Relaxed structures from a DFT study of these cases:
- H in place of one Ru atom 0.2 Å below the Ru/Si-terminated CsCl-type RuSi(110) surface; H sits at the side of the vacancy
- H in place of one Ru atom 2.2 Å below the Ru/Si-terminated CsCl-type RuSi(110) surface; H sits at the side of the vacancy
- H in place of one Ru atom 4.2 Å below the Ru/Si-terminated CsCl-type RuSi(110) surface; H sits at the side of the vacancy

They can include metastable forms, forms that only their symmetry keeps from distorting, and reference structures, such as a clean host or a free molecule. Many lattices were held, and may come from another functional. Learned potentials proposed many of the starting structures, and made any amorphous part.

A slab (1 H, 35 Ru and 36 Si atoms), relaxed in rev-vdW-DF2 with the first 24 atoms held:
72
Lattice="8.7915 0 0 -2.9305 8.2887 0 0 0 23.9" pbc="T T F"
Ru 4.396 0 5.5
Si 1.954 0.691 5.5
Ru -0.488 1.381 5.5
Si 5.861 2.072 5.5
Ru 3.419 2.763 5.5
Si 0.977 3.454 5.5
Ru -1.465 4.144 5.5
Si 4.884 4.835 5.5
Ru 2.442 5.526 5.5
Si 0 6.216 5.5
Ru -2.442 6.907 5.5
Si 3.907 7.598 5.5
Si 0 0 7.572
Ru 6.349 0.691 7.572
Si 3.907 1.381 7.572
Ru 1.465 2.072 7.572
Si -0.977 2.763 7.572
Ru 5.373 3.454 7.572
Si 2.93 4.144 7.572
Ru 0.488 4.835 7.572
Si -1.954 5.526 7.572
Ru 4.396 6.216 7.572
Si 1.954 6.907 7.572
Ru -0.489 7.598 7.572
Ru 4.4 0.003 9.635
Si 1.952 0.698 9.647
Ru 8.293 1.378 9.624
Si 5.862 2.071 9.642
Ru 3.428 2.769 9.626
Si 0.978 3.446 9.644
Ru 7.321 4.142 9.633
Si 4.881 4.834 9.644
Ru 2.442 5.529 9.637
Ru -2.44 6.907 9.635
Si 3.912 7.598 9.643
Si 0 6.214 9.657
Si 0.017 0.009 11.733
Ru 6.366 0.697 11.714
Si 3.894 1.378 11.726
Ru 1.464 2.071 11.66
Si -0.961 2.765 11.727
Ru 5.359 3.447 11.713
Si 2.908 4.131 11.732
Ru 0.47 4.832 11.701
Si 6.838 5.521 11.713
Ru 4.401 6.216 11.713
Si 1.956 6.905 11.714
Ru -0.477 7.606 11.702
Ru 3.34 2.73 13.743
Ru 2.416 5.503 13.728
Ru -2.405 6.91 13.741
Ru 1.484 8.287 13.746
Ru -0.395 1.402 13.754
Si 5.855 2.082 13.835
Ru 7.311 4.123 13.751
Si 4.882 4.845 13.82
Si 0.002 6.214 13.794
Si 3.886 7.599 13.813
Si 1.951 0.735 13.908
Si 0.985 3.408 13.988
Ru 4.385 6.236 15.735
Ru 6.452 0.744 15.76
Ru 5.236 3.445 15.764
Ru 0.431 4.903 15.776
Ru -0.45 7.662 15.79
Si 5.842 8.215 15.831
Si 4.001 1.306 15.882
Si 7.711 2.89 15.915
Si 2.86 4.241 15.892
Si 6.765 5.501 15.992
Si 1.992 6.965 16.023
H 1.306 0.161 16.889

A slab (1 H, 35 Ru and 36 Si atoms), relaxed in rev-vdW-DF2 with the first 24 atoms held:
72
Lattice="8.7915 0 0 -2.9305 8.2887 0 0 0 23.9" pbc="T T F"
Ru 4.396 0 5.5
Si 1.954 0.691 5.5
Ru -0.488 1.381 5.5
Si 5.861 2.072 5.5
Ru 3.419 2.763 5.5
Si 0.977 3.454 5.5
Ru -1.465 4.144 5.5
Si 4.884 4.835 5.5
Ru 2.442 5.526 5.5
Si 0 6.216 5.5
Ru -2.442 6.907 5.5
Si 3.907 7.598 5.5
Si 0 0 7.572
Ru 6.349 0.691 7.572
Si 3.907 1.381 7.572
Ru 1.465 2.072 7.572
Si -0.977 2.763 7.572
Ru 5.373 3.454 7.572
Si 2.93 4.144 7.572
Ru 0.488 4.835 7.572
Si -1.954 5.526 7.572
Ru 4.396 6.216 7.572
Si 1.954 6.907 7.572
Ru -0.489 7.598 7.572
Ru 4.399 0.002 9.634
Si 1.953 0.699 9.647
Ru 8.292 1.378 9.628
Si 5.861 2.072 9.644
Ru 3.429 2.769 9.625
Si 0.978 3.446 9.644
Ru 7.318 4.142 9.634
Si 4.881 4.834 9.643
Ru 2.439 5.527 9.633
Ru -2.438 6.909 9.636
Si 3.911 7.598 9.643
Si 0 6.214 9.657
Si 0.016 0.008 11.731
Ru 6.357 0.695 11.718
Si 3.894 1.378 11.728
Ru 1.469 2.073 11.659
Si -0.957 2.767 11.728
Ru 5.356 3.447 11.719
Si 2.91 4.131 11.729
Ru 0.472 4.833 11.697
Si 6.837 5.522 11.713
Ru 4.396 6.217 11.703
Si 1.956 6.906 11.712
Ru -0.475 7.606 11.706
Ru -0.403 1.407 13.74
Ru 7.322 4.131 13.748
Ru 2.423 5.502 13.722
Ru -2.418 6.901 13.729
Si 5.874 2.09 13.828
Ru 3.337 2.717 13.762
Si 4.886 4.846 13.819
Si 0.004 6.214 13.788
Si 3.901 7.603 13.822
Ru 1.476 8.284 13.765
Si 1.935 0.727 13.915
Si 0.987 3.408 13.986
Ru 4.38 6.232 15.741
Ru 6.455 0.745 15.76
Ru 5.261 3.459 15.761
Ru 0.451 4.913 15.772
Ru -0.521 7.632 15.797
Si 4.044 1.334 15.853
Si 7.719 2.9 15.924
Si 2.869 4.23 15.871
Si 5.877 8.217 15.86
Si 6.781 5.523 16.019
Si 2.006 6.963 15.997
H 2.816 0.696 16.881

A slab (1 H, 35 Ru and 36 Si atoms), relaxed in rev-vdW-DF2 with the first 24 atoms held:
72
Lattice="8.7915 0 0 -2.9305 8.2887 0 0 0 23.9" pbc="T T F"
Ru 4.396 0 5.5
Si 1.954 0.691 5.5
Ru -0.488 1.381 5.5
Si 5.861 2.072 5.5
Ru 3.419 2.763 5.5
Si 0.977 3.454 5.5
Ru -1.465 4.144 5.5
Si 4.884 4.835 5.5
Ru 2.442 5.526 5.5
Si 0 6.216 5.5
Ru -2.442 6.907 5.5
Si 3.907 7.598 5.5
Si 0 0 7.572
Ru 6.349 0.691 7.572
Si 3.907 1.381 7.572
Ru 1.465 2.072 7.572
Si -0.977 2.763 7.572
Ru 5.373 3.454 7.572
Si 2.93 4.144 7.572
Ru 0.488 4.835 7.572
Si -1.954 5.526 7.572
Ru 4.396 6.216 7.572
Si 1.954 6.907 7.572
Ru -0.489 7.598 7.572
Ru 4.395 0 9.626
Si 1.95 0.69 9.648
Ru -0.481 1.389 9.639
Si 5.873 2.073 9.638
Ru 3.419 2.763 9.628
Si 0.97 3.447 9.638
Ru -1.465 4.145 9.632
Si 4.892 4.841 9.637
Ru 2.437 5.523 9.624
Si -0.014 6.216 9.636
Ru 6.346 6.904 9.63
Si 3.91 7.597 9.635
Ru 6.357 0.694 11.686
Si 3.9 1.37 11.709
Ru 1.483 2.084 11.717
Ru 5.396 3.462 11.697
Si 2.932 4.139 11.714
Ru 0.466 4.827 11.707
Ru 4.386 6.214 11.687
Si 1.957 6.915 11.703
Ru -0.498 7.589 11.691
Si -2.93 8.287 11.696
Si -1.002 2.834 11.816
Si 6.86 5.453 11.813
Ru -0.479 1.383 13.705
Ru 3.492 2.784 13.743
Ru 2.413 5.504 13.71
Ru 6.338 6.902 13.701
Ru 1.46 8.273 13.709
Si 1.981 0.706 13.789
Si 5.884 2.046 13.775
Si 0.879 3.472 13.813
Si 4.896 4.865 13.778
Si -0.067 6.148 13.807
Si 3.884 7.581 13.797
H 6.704 3.913 14.612
Ru 6.355 0.686 15.731
Ru 1.511 2.082 15.723
Ru 5.595 3.522 15.699
Ru 0.428 4.825 15.745
Ru 4.366 6.197 15.731
Ru -0.501 7.607 15.725
Si 2.904 4.169 15.847
Si 3.944 1.376 15.886
Si 1.924 6.889 15.892
Si 0.003 0.001 15.986
Si -0.879 2.604 16.014
Si -1.998 5.697 16.018

A slab (1 H, 35 Ru and 36 Si atoms), relaxed in rev-vdW-DF2 with the first 24 atoms held:
72
Lattice="8.7915 0 0 -2.9305 8.2887 0 0 0 23.9" pbc="T T F"
Ru 4.396 0 5.5
Si 1.954 0.691 5.5
Ru -0.488 1.381 5.5
Si 5.861 2.072 5.5
Ru 3.419 2.763 5.5
Si 0.977 3.454 5.5
Ru -1.465 4.144 5.5
Si 4.884 4.835 5.5
Ru 2.442 5.526 5.5
Si 0 6.216 5.5
Ru -2.442 6.907 5.5
Si 3.907 7.598 5.5
Si 0 0 7.572
Ru 6.349 0.691 7.572
Si 3.907 1.381 7.572
Ru 1.465 2.072 7.572
Si -0.977 2.763 7.572
Ru 5.373 3.454 7.572
Si 2.93 4.144 7.572
Ru 0.488 4.835 7.572
Si -1.954 5.526 7.572
Ru 4.396 6.216 7.572
Si 1.954 6.907 7.572
Ru -0.489 7.598 7.572
Ru 4.39 0.001 9.627
Si 1.949 0.692 9.646
Ru 8.301 1.378 9.623
Si 5.874 2.066 9.642
Ru 3.424 2.766 9.63
Si 0.971 3.44 9.643
Ru -1.463 4.136 9.634
Si 4.886 4.839 9.638
Ru 2.442 5.527 9.634
Si -0.001 6.218 9.637
Ru -2.435 6.899 9.628
Si 3.91 7.601 9.647
Si 8.79 0 11.7
Ru 6.348 0.694 11.688
Si 3.892 1.375 11.718
Ru 1.457 2.065 11.681
Ru 5.385 3.452 11.722
Si 2.923 4.14 11.717
Ru 0.478 4.826 11.718
Si -1.936 5.476 11.72
Ru 4.415 6.212 11.695
Si 1.973 6.928 11.713
Ru -0.488 7.585 11.702
Si -1.006 2.85 11.852
Ru 4.406 0.016 13.729
Ru 8.312 1.342 13.704
Ru 3.38 2.757 13.718
Ru 2.464 5.536 13.712
Ru -2.412 6.837 13.722
Si 1.954 0.703 13.823
Si 5.914 2.164 13.811
Si 0.878 3.48 13.812
Si 4.869 4.806 13.811
Si 0.044 6.225 13.811
Si 3.897 7.604 13.824
H -1.859 5.298 13.891
Ru 6.36 0.739 15.744
Ru 1.423 2.095 15.747
Ru 5.354 3.474 15.744
Ru 0.488 4.867 15.739
Ru 4.414 6.224 15.749
Ru -0.5 7.598 15.749
Si 8.786 0.011 15.931
Si 3.884 1.394 15.891
Si -1.005 2.854 15.876
Si 2.908 4.157 15.878
Si 1.976 6.95 15.898
Si 6.838 5.52 16.053

A slab (1 H, 35 Ru and 36 Si atoms), relaxed in rev-vdW-DF2 with the first 24 atoms held:
72
Lattice="8.7915 0 0 -2.9305 8.2887 0 0 0 23.9" pbc="T T F"
Ru 4.396 0 5.5
Si 1.954 0.691 5.5
Ru -0.488 1.381 5.5
Si 5.861 2.072 5.5
Ru 3.419 2.763 5.5
Si 0.977 3.454 5.5
Ru -1.465 4.144 5.5
Si 4.884 4.835 5.5
Ru 2.442 5.526 5.5
Si 0 6.216 5.5
Ru -2.442 6.907 5.5
Si 3.907 7.598 5.5
Si 0 0 7.572
Ru 6.349 0.691 7.572
Si 3.907 1.381 7.572
Ru 1.465 2.072 7.572
Si -0.977 2.763 7.572
Ru 5.373 3.454 7.572
Si 2.93 4.144 7.572
Ru 0.488 4.835 7.572
Si -1.954 5.526 7.572
Ru 4.396 6.216 7.572
Si 1.954 6.907 7.572
Ru -0.489 7.598 7.572
Ru 8.299 1.376 9.632
Si 5.875 2.083 9.636
Ru 3.411 2.763 9.616
Si 0.97 3.452 9.621
Ru 7.323 4.149 9.627
Si 4.877 4.827 9.641
Ru 2.441 5.521 9.617
Ru -2.435 6.909 9.633
Si 3.91 7.601 9.643
Ru 1.456 8.286 9.619
Si 1.981 0.619 9.742
Si -0.021 6.29 9.739
Ru 6.321 0.681 11.695
Si 3.897 1.398 11.663
Ru 1.458 2.061 11.684
Si 7.791 2.752 11.702
Ru 5.361 3.458 11.686
Si 2.939 4.153 11.707
Ru 0.477 4.839 11.68
Si -1.877 5.638 11.709
Ru 4.392 6.22 11.686
Si 1.941 6.885 11.664
Si -2.808 8.253 11.71
H 0.236 7.861 12.535
Ru 1.365 8.256 13.641
Ru 8.273 1.374 13.705
Ru 3.394 2.744 13.714
Ru 7.307 4.139 13.702
Ru 2.411 5.53 13.709
Ru 6.337 6.902 13.71
Si 1.883 0.702 13.818
Si 5.834 2.078 13.796
Si 0.951 3.447 13.826
Si 4.859 4.829 13.81
Si -0.045 6.17 13.82
Si 3.89 7.584 13.793
Ru 6.266 0.667 15.702
Ru 5.352 3.449 15.742
Ru 4.359 6.213 15.748
Ru -0.515 7.595 15.735
Ru 1.424 2.062 15.757
Ru 0.461 4.827 15.76
Si 8.746 0 15.918
Si 3.862 1.389 15.933
Si 7.776 2.746 15.887
Si 2.909 4.135 15.908
Si 6.809 5.517 15.928
Si 1.918 6.888 15.93

A slab (1 H, 35 Ru and 36 Si atoms), relaxed in rev-vdW-DF2 with the first 24 atoms held:
72
Lattice="8.7915 0 0 -2.9305 8.2887 0 0 0 23.9" pbc="T T F"
Ru 4.396 0 5.5
Si 1.954 0.691 5.5
Ru -0.488 1.381 5.5
Si 5.861 2.072 5.5
Ru 3.419 2.763 5.5
Si 0.977 3.454 5.5
Ru -1.465 4.144 5.5
Si 4.884 4.835 5.5
Ru 2.442 5.526 5.5
Si 0 6.216 5.5
Ru -2.442 6.907 5.5
Si 3.907 7.598 5.5
Si 0 0 7.572
Ru 6.349 0.691 7.572
Si 3.907 1.381 7.572
Ru 1.465 2.072 7.572
Si -0.977 2.763 7.572
Ru 5.373 3.454 7.572
Si 2.93 4.144 7.572
Ru 0.488 4.835 7.572
Si -1.954 5.526 7.572
Ru 4.396 6.216 7.572
Si 1.954 6.907 7.572
Ru -0.489 7.598 7.572
Ru 4.385 0.008 9.632
Ru -0.49 1.389 9.629
Ru 3.416 2.768 9.626
Si 0.98 3.449 9.626
Ru -1.464 4.159 9.628
Si 4.869 4.826 9.642
Ru 2.435 5.538 9.634
Si -0.014 6.258 9.623
Ru -2.44 6.918 9.636
Si 5.868 2.081 9.65
Si 3.912 7.608 9.65
Si 1.979 0.618 9.762
Ru 6.347 0.695 11.7
Si 3.832 1.26 11.718
Ru 1.461 2.102 11.685
Si 7.807 2.75 11.716
Ru 5.372 3.457 11.693
Si 2.948 4.147 11.716
Ru 0.463 4.899 11.671
Si 6.8 5.546 11.718
Ru 4.39 6.227 11.703
H -0.092 6.444 11.724
Si 1.945 6.954 11.719
Si -2.786 8.252 11.719
Ru -0.473 1.37 13.711
Ru 3.425 2.748 13.71
Ru -1.437 4.149 13.709
Ru 2.413 5.515 13.708
Ru -2.424 6.904 13.726
Ru 1.445 8.276 13.729
Si 1.972 0.637 13.774
Si 5.877 2.065 13.814
Si 0.985 3.439 13.839
Si 4.873 4.815 13.822
Si 3.915 7.591 13.82
Si -0.005 6.227 13.876
Ru 1.485 2.044 15.748
Ru 5.397 3.441 15.747
Ru 6.367 0.68 15.754
Ru 0.493 4.815 15.782
Ru 4.372 6.188 15.751
Ru -0.493 7.592 15.786
Si 3.917 1.379 15.932
Si -0.96 2.735 15.907
Si 2.944 4.111 15.909
Si 6.839 5.518 15.943
Si 1.952 6.897 15.943
Si 5.857 8.277 15.932
